{"compound": "MnSnGeO6", "space_group": "P42nm", "method": "r²SCAN+U", "EFG Vzz (Ge) [×10²¹ V/m²]": -2.59, "asymmetry parameter of the electric field gradient at Ge": 0.28, "absolute value of the nuclear quadrupole coupling constant of germanium [MHz]": 12.3, "highest NQR transition frequency for Ge [MHz]": 2.03}
{"compound": "Cs2TiP4O13", "space_group": "P-1", "method": "DFT (r2SCAN)", "EFG Vzz (Ti) [×10²¹ V/m²]": -2.51, "asymmetry parameter of the electric field gradient at Ti": 0.77, "absolute value of the nuclear quadrupole coupling constant of titanium [MHz]": 15.0, "highest NQR transition frequency for Ti [MHz]": 3.00}
{"compound": "YGaAl4", "space_group": "Immm", "method": "DFT (r2SCAN)", "EFG Vzz (Y) [×10²¹ V/m²]": 3.19, "asymmetry parameter of the electric field gradient at Y": 0.39, "EFG Vzz (Ga) [×10²¹ V/m²]": -6.38, "asymmetry parameter of the electric field gradient at Ga": 0.64, "absolute value of the nuclear quadrupole coupling constant of gallium [MHz]": 26.4, "highest NQR transition frequency for Ga [MHz]": 14.0}
{"compound": "Zr4AgSi4", "space_group": "C2/m", "method": "DFT (r2SCAN)", "EFG Vzz (Ag) [×10²¹ V/m²]": -4.02, "asymmetry parameter of the electric field gradient at Ag": 0.03}
{"compound": "Fr2Rb2OAt2", "space_group": "I4/mmm", "method": "r²SCAN+rVV10", "EFG Vzz (Fr) [×10²¹ V/m²]": -23.2, "asymmetry parameter of the electric field gradient at Fr": 0.00, "EFG Vzz (Rb) [×10²¹ V/m²]": -14.4, "asymmetry parameter of the electric field gradient at Rb": 0.20, "absolute value of the nuclear quadrupole coupling constant of rubidium [MHz]": 46.5, "highest NQR transition frequency for Rb [MHz]": 23.4}
{"compound": "BiMg2O2(PO4)", "space_group": "Cmcm", "method": "DFT (r2SCAN)", "EFG Vzz (Bi) [×10²¹ V/m²]": -42.4, "asymmetry parameter of the electric field gradient at Bi": 0.15, "absolute value of the nuclear quadrupole coupling constant of bismuth [MHz]": 433, "highest NQR transition frequency for Bi [MHz]": 72.0, "EFG Vzz (Mg) [×10²¹ V/m²]": 1.33, "asymmetry parameter of the electric field gradient at Mg": 0.43}
{"compound": "C12H14Br2CuN2", "space_group": "P21/c", "method": "r²SCAN+rVV10", "EFG Vzz (N) [×10²¹ V/m²]": -5.22, "asymmetry parameter of the electric field gradient at N": 0.15, "absolute value of the nuclear quadrupole coupling constant of nitrogen [MHz]": 2.58, "highest NQR transition frequency for N [MHz]": 2.03, "EFG Vzz (Cu) [×10²¹ V/m²]": -6.46, "asymmetry parameter of the electric field gradient at Cu": 0.16}
{"compound": "CsHgAuSe2", "space_group": "Cmme", "method": "r²SCAN+rVV10", "EFG Vzz (Cs) [×10²¹ V/m²]": -1.28, "asymmetry parameter of the electric field gradient at Cs": 0.29, "absolute value of the nuclear quadrupole coupling constant of cesium [MHz]": 0.106, "highest NQR transition frequency for Cs [MHz]": 0.022, "EFG Vzz (Se) [×10²¹ V/m²]": 4.93, "asymmetry parameter of the electric field gradient at Se": 0.97}